Computed values

| Compound | Space group | Functional | Result |
|---|---|---|---|
| F₄Sb | P2₁/c | HSE06 hybrid DFT | computed E_g^dir 4.97 eV; computed E_g (with SOC) 4.88 eV; computed E_g^dir (with SOC) 4.97 eV |
| Ag₂LaSc₂ | P4/mbm | r2SCAN meta-GGA | number of electrons in occupied 5d states per La atom 2.7; occupied La 5d band center relative to the Fermi level -1.28 eV; number of electrons in occupied 4f states per La atom 0.1; occupied La 4f band center relative to the Fermi level -1.01 eV; number of electrons in occupied 3d states per Sc atom 1.8; occupied Sc 3d band center relative to the Fermi level -1.35 eV |
| La₂O₇SbSc | Imma | r2SCAN meta-GGA | electron density-of-states effective mass 0.62 m_0; conduction band effective density of states N_c at 300 K 1.2e+19 per cm³; energy difference between the first and second conduction bands 1.28 eV; effective mass of holes 1.3 m_0; DOS effective mass m*_DOS (holes) 1.7 m_0; valence band effective density of states N_v at 300 K 5.7e+19 per cm³ |
| C₁₂H₁₇PS | P1 | r2SCAN+rVV10 | Bader partial charge averaged over C sites -0.16 e; Bader partial charge averaged over H sites 0.03 e; Bader partial charge averaged over P sites 2.42 e; Bader partial charge averaged over S sites -1.07 e |
| NPdTi₂ | R3m | r2SCAN meta-GGA | ħω_p (intraband, unscreened) 3.34 eV; lowest of the three principal unscreened plasma energies 2.09 eV; lowest plasmon energy 12.67 eV; −Re(ε)/Im(ε) at a wavelength of 633 nm 0.11; solar absorptance at zero transmittance 41 %; daylight transmittance of a 10 nm film 26 % |
| Ag(NH₃)₂F·2NH₃ | Pnna | HSE06 hybrid DFT | computed E_g^dir 4.45 eV; computed E_g (with SOC) 4.44 eV |
| Al₄Cu₁₅Zn | P4/mmm | r2SCAN meta-GGA | hyperbolic spectral bandwidth Δ(ħω) 0.00 eV; absorptive part ε_2 of the interband dielectric function averaged from 800 to 2500 nm 9.9 |
| C₂₁H₁₃N₃O₂ | P1̄ | r2SCAN+rVV10 | computed E_g^dir 2.06 eV |
| Ag₃O₄V | P4̄3n | r2SCAN meta-GGA | ΔH_f -1.23 eV/atom |
| CrGe₃Ni₁₂ | P4/mmm | r2SCAN meta-GGA | resistivity–mean free path product along the worst axis 39.2 ×10⁻¹⁶ Ω m²; current spin polarisation P 21 % |
| CsKNp₂O₇ | P4/mmm | r2SCAN meta-GGA | computed E_g^dir 1.74 eV; computed E_g (with SOC) 1.19 eV |
| La6CoPt2Br3 | C2/m | r2SCAN+rVV10 | number of electrons in occupied 5d states per Pt atom 8.8; occupied Pt 5d band center relative to the Fermi level -4.01 eV; number of electrons in occupied 4p states per Br atom 5.4; occupied Br 4p band center relative to the Fermi level -5.84 eV |